DFT results

Compound & Space group & Functional & Density of states at the Fermi level [per eV per atom] \\
\hline
MnNi5 & Cm & DFT (r2SCAN) & 0.94 \\
Sr₃Ir₃Si₂ & Pnma, #62 & DFT (r2SCAN) & 0.43 \\
YScRh₂ & Fm3̄m, #225 & DFT (r2SCAN) & 0.35 \\
LaPd₄Ag & F4̄3m, #216 & DFT (r2SCAN) & 0.86 \\
Ti₃Mn & P4/mmm, #123 & DFT (r2SCAN) & 0.84 \\
ScFeAl & Amm2, #38 & DFT (r2SCAN) & 0.40 \\
MnNiP2 & Pmn21 & DFT (r2SCAN) & 0.47 \\
Ag2Zn3Ga & P-1 & DFT (r2SCAN) & 0.21 \\
Sr₆PtN & C2/m, #12 & r2SCAN+rVV10 & 0.63 \\
Ba₂AuGe & Cmcm, #63 & DFT (r2SCAN) & 0.56 \\
Ca₂Mg₂Zn & Cmc2₁, #36 & DFT (r2SCAN) & 0.58 \\
vanadium digermanide & I4/mcm, #140 & DFT (r2SCAN) & 0.52 \\
Sc₂IrZn & P4/mmm, #123 & DFT (r2SCAN) & 0.39 \\
La₄NiGe₂ & P2₁/m, #11 & DFT (r2SCAN) & 0.47 \\
VRu₂Rh₅ & Fmm2, #42 & DFT (r2SCAN) & 1.06 \\
BaPd₂GaSn & P4/nmm, #129 & DFT (r2SCAN) & 0.40 \\
Ba20RhRu11O48 & Pm & DFT (r2SCAN) & 0.13 \\
BaPt₂AlSn & P2₁/m, #11 & DFT (r2SCAN) & 0.63 \\
SbTe3 & Pmmm & r2SCAN+rVV10 & 0.56 \\
Y3Ga4Al4 & Immm & DFT (r2SCAN) & 0.38 \\
Zr₆PdZn & Pm3̄, #200 & DFT (r2SCAN) & 1.27 \\
LaPdBeN & P4/nmm, #129 & DFT (r2SCAN) & 0.24 \\
Mo2CoIr5 & Amm2 & DFT (r2SCAN) & 0.64 \\
Ti₅Sb₃S & P6₃/mcm, #193 & DFT (r2SCAN) & 0.65 \\